First-principles data

β-Ga2O3 (space group C2/m, #12), lead-for-gallium substitution (Pb_{Ga}), charge 0, spin 1/2, on the Ga site with 6 O at a mean 2.00 Å, about Cs symmetry, nucleus: O with 2 Ga at 1.83 to 1.93 Å and 1 Pb at 2.20 Å, 2.2 Å from the atom with the most spin, mean of 2 alike by r²SCAN on HSE06 geometries (remark: this charge is never the stable one; in a test radical the isotropic part was over 25% off the all-electron value) → isotropic ¹⁷O hyperfine coupling a -86.8 MHz, axial ¹⁷O hyperfine coupling b (A∥ = a + 2b) -23.1 MHz
cubic In2O3, pair made of a nitrogen-for-oxygen substitution and an indium monovacancy (N_{O}–V_{In}), charge 0, spin 1, on the In site with 6 O at a mean 2.19 Å, about C1 symmetry, nucleus: O with 4 In at 2.17 to 2.22 Å, 2.91 Å from the atom with the most spin by HSE06 hybrid DFT → isotropic ¹⁷O hyperfine coupling a -7.14 MHz, axial ¹⁷O hyperfine coupling b (A∥ = a + 2b) -1.57 MHz, net spin on the atom (in its Voronoi cell) 0.028 electrons, net s spin on the atom (in its PAW sphere) 0.002 electrons, net p spin on the atom (in its PAW sphere) 0.022 electrons
tetragonal HfSiO4 (space group I41/amd, #141), pair made of an aluminum-for-silicon substitution and a phosphorus-for-silicon substitution (Al_{Si}–P_{Si}), charge +1, spin 1/2, about Cs symmetry, nucleus: O with 1 Si at 1.63 Å and 2 Hf at 2.11 to 2.31 Å, 2.77 Å from the atom with the most spin, mean of 2 alike by r²SCAN on HSE06 geometries (remark: in a test radical the isotropic part was over 25% off the all-electron value) → isotropic ¹⁷O hyperfine coupling a -6.35 MHz, axial ¹⁷O hyperfine coupling b (A∥ = a + 2b) -7.21 MHz
α-Al2O3, manganese-for-aluminum substitution (Mn_{Al}), charge +1, spin 3/2, about C3 symmetry, nucleus: O with 1 Mn at 1.87 Å and 3 Al at 1.88 to 2.02 Å, 1.87 Å from the atom with the most spin, mean of 3 alike by r²SCAN on HSE06 geometries (remark: in a test radical the isotropic part was over 25% off the all-electron value) → isotropic ¹⁷O hyperfine coupling a -2.20 MHz, axial ¹⁷O hyperfine coupling b (A∥ = a + 2b) 3.25 MHz
monoclinic ZrO2 (space group P21/c, #14), scandium-for-zirconium substitution (Sc_{Zr}), charge 0, spin 1/2, about C1 symmetry, nucleus: O with 3 Zr at 2.04 to 2.18 Å, 2.82 Å from the atom with the most spin by HSE06 hybrid DFT (remark: a lower, rearranged state exists) → isotropic ¹⁷O hyperfine coupling a -6.81 MHz, axial ¹⁷O hyperfine coupling b (A∥ = a + 2b) -7.35 MHz, quadrupole coupling eQVzz/h of ¹⁷O -1.11 MHz, field-gradient asymmetry η 0.52, net spin on the atom (in its Voronoi cell) 0.041 electrons, net s spin on the atom (in its PAW sphere) 0.001 electrons
m-HfO2, pair made of a tin-for-hafnium substitution and a tungsten-for-hafnium substitution (Sn_{Hf}–W_{Hf}), charge -1, spin 1/2, about C1 symmetry, nucleus: O with 1 W at 2.12 Å, 2 Hf at 2.14 to 2.21 Å and 1 Sn at 2.38 Å, 2.12 Å from the atom with the most spin by PBEsol on HSE06 geometries (remark: this charge is never the stable one; may be spin-contaminated) → isotropic ¹⁷O hyperfine coupling a 29.5 MHz, axial ¹⁷O hyperfine coupling b (A∥ = a + 2b) 5.84 MHz, quadrupole coupling eQVzz/h of ¹⁷O -1.53 MHz, net spin on the atom (in its Voronoi cell) -0.005 electrons
hexagonal La2O3 (space group P-3m1), Sn on La's site, charge 0, spin 1/2, about C3v symmetry, nucleus: O with 4 La at 2.36 to 2.47 Å, 3.95 Å from the atom with the most spin by DD-PBE0 on HSE06 geometries (remark: this charge is never the stable one) → isotropic ¹⁷O hyperfine coupling a -2.95 MHz, axial ¹⁷O hyperfine coupling b (A∥ = a + 2b) -1.70 MHz, quadrupole coupling eQVzz/h of ¹⁷O -0.45 MHz, net spin on the atom (in its Voronoi cell) 0.021 electrons
rutile GeO2, pair made of a gallium-for-germanium substitution and a gallium-for-germanium substitution (Ga_{Ge}–Ga_{Ge}), charge 0, spin 1, about Cs symmetry, nucleus: O with 2 Ge at 1.86 to 1.87 Å and 1 Ga at 1.94 Å, 2.71 Å from the atom with the most spin, mean of 2 alike by r²SCAN on HSE06 geometries (remark: in a test radical the isotropic part was over 25% off the all-electron value) → isotropic ¹⁷O hyperfine coupling a -1.82 MHz, axial ¹⁷O hyperfine coupling b (A∥ = a + 2b) -2.88 MHz